r2SCAN+rVV10 run on NaGaTe2 (space group I4/mcm), (110) surface finished: surface energy σ = 0.29 J/m2